## Br3 Rb1 Sr1 [Pnma, no. 62]
r²SCAN+rVV10 results
calculated minimum direct band gap: 5.23 eV